First-principles data

- Be1 O2 Sr1 (space group Cmcm): r2SCAN+D4 (remark: doubtful: it includes the strain energy of another functional's geometry) enthalpy of formation -2.98 eV atom⁻¹
- ordered Mg0.8Cd0.2O (space group I4/m): MACE-MPA-0 (machine-learned potential) enthalpy of formation -2.44 eV atom⁻¹
- ordered Ta0.5Nb0.5C (space group P3m1): PET-OMAD-S (machine-learned potential) enthalpy of formation -0.66 eV atom⁻¹
- B1 In2 N7 Sc4 (space group Imm2): revPBE (remark: doubtful: it includes the strain energy of another functional's geometry) enthalpy of formation -0.54 eV atom⁻¹
- ordered Sn0.5Ge0.5S (space group P4/nmm): DFT-LDA enthalpy of formation -0.35 eV atom⁻¹
- Co4 Ga15 Hg1 La5 (space group I4mm): GGA-PBE enthalpy of formation -0.49 eV atom⁻¹
- ordered Mo0.75W0.25Se2 (space group Imm2): GGA-PBE (remark: doubtful: it includes the strain energy of another functional's geometry) enthalpy of formation -0.64 eV atom⁻¹
- Au1 Co1 In1 (space group P63/mmc): GGA-PBEsol enthalpy of formation 0.12 eV atom⁻¹